DFT results

Crystal; Space group; System; Method; Calculated energy band gap [eV]
calcium cyanamide; R-3m, #166; under biaxial strain of +0.8% in the (0001) plane; HSE06@PBE; 4.74